r2SCAN with HSE06 band edges predicts that Ar in an interstitial position in HfO2 [Pca2_1, no. 29] (remark: the carriers may be the host's own; a lower state may be missing; an unsure finite-size correction; a charge may not be stable; the host's gap may be too narrow; the carriers probably lie mostly on the host's atoms; the guest may have taken a host atom's site) has an E(3+/4+) - E_VBM of 0.33 eV and an E_CBM - E(3+/4+) of 5.75 eV.
HSE06 hybrid DFT predicts that a Ba substitutional on In in ZB InP (remark: not converged with the cell's size; a charge may not be stable; not checked against measurements) has an E(0/1+) - E_VBM of 0.47 eV and an E_CBM - E(0/1+) of 0.94 eV.
DD-r2SCAN gives a defect pair of an O interstitial and an Al substitutional on Zn in GaInO4Zn [P2/m, no. 10] (with its cations ordered, in its lowest form at each charge) (remark: not checked against measurements) an E(1-/1+) - E_VBM of 2.46 eV, a pressure coefficient of the (+1/-1) transition level relative to the valence band maximum of -15 meV/GPa and a d(E_C − E_T)/dp, +1/-1 level of 38 meV/GPa.
HSE06 hybrid DFT predicts that an As substitutional on Zn in sphalerite SeZn (remark: a charge may not be stable; the host's gap may be too narrow) has an E(1+/2+) - E_VBM of 0.16 eV and an E_CBM - E(1+/2+) of 2.26 eV.
G₀W₀@r2SCAN + r2SCAN relaxation energies gives a Re substitutional on Si in ordered Ge0.25Si0.75 [P-4m2, no. 115] (an ordered alloy, on the 1c site with 4 Si neighbours at a mean 2.36 Å) (remark: spin-orbit coupling matters here, and is left out; less sure for a partly filled d or f shell; not converged with the cell's size; not checked against measurements) an E(1-/0) - E_VBM of 0.39 eV.
DD-r2SCAN gives a Sb substitutional on Si in α-quartz O2Si [P3_221, no. 154] (net spin 1 μB at charge 0 and 0 μB at charge -1, in a metastable form at charge 0) an E(1-/0) - E_VBM of 5.89 eV and an E_CBM - E(1-/0) of 4.69 eV.
r2SCAN meta-GGA predicts that interstitial H in wurtzite GaN [P63mc] (in its lowest form at each charge) (remark: not checked against measurements) has an E(1-/1+) - E_VBM of 2.22 eV, a pressure coefficient of the (+1/-1) transition level relative to the valence band maximum of -10 meV/GPa and a d(E_C − E_T)/dp, +1/-1 level of 46 meV/GPa.
r2SCAN+rVV10 + SOC predicts that an adatom of Na on free-standing monolayer phosphorene (remark: depends on the cell's size; such values missed their lab check) has an E(0/1+) - E_VBM of 0.57 eV, an E_CBM - E(0/1+) of 0.46 eV and a (+1/0) charge transition level relative to the vacuum level of -4.63 eV.
DD-r2SCAN predicts that Si on N's site next to a vacancy of N in β-Si3N4 [P63/m] (on the N site with 3 Si neighbours at a mean 1.74 Å and the N site with 3 Si neighbours at a mean 1.74 Å, net spin 1 μB at charge -1 and 0 μB at charge -2) (remark: one charge is never the lowest (negative U)) has an E(2-/1-) - E_VBM of 4.31 eV and an E_CBM - E(2-/1-) of 2.64 eV.
G₀W₀@r2SCAN + r2SCAN+rVV10 relaxation energies predicts that Er on B's site in h-BN [P63/mmc] (remark: may be too deep; the host's gap may be too narrow; not converged with the cell's size; not checked against measurements; 4f levels left out) has an E(1-/0) - E_VBM of 5.68 eV.
r2SCAN meta-GGA gives N in an interstitial position in wurtzite OZn (net spin 2 μB at charge +1 and 1 μB at charge 0) (remark: this method missed its lab check) an E(0/1+) - E_VBM of 1.14 eV and an E_CBM - E(0/1+) of 0.12 eV.
dielectric-dependent range-separated hybrid r2SCAN gives a vacancy of S in free-standing monolayer MoSSe (Janus 2H) (remark: such values missed their lab check) an E(0/1+) - E_VBM of 0.28 eV, an E_CBM - E(0/1+) of 2.31 eV, a (+1/0) charge transition level relative to the vacuum level of -6.05 eV, an E(1-/0) - E_VBM of 1.97 eV, an E_CBM - E(1-/0) of 0.62 eV and a (0/-1) charge transition level relative to the vacuum level of -4.37 eV.